Simulation summary

Calculations on CaMg2Rh in Cmcm, No. 63 with r²SCAN yield an imaginary part of the interband dielectric function averaged over 800–2500 nm of 35.9, an average 700–1350 nm optical absorption per particle volume for a small spherical nanoparticle in water of 5.8 μm² per μm³ and an average 400–700 nm optical absorption per particle volume for a small spherical nanoparticle in water of 23.1 μm² per μm³.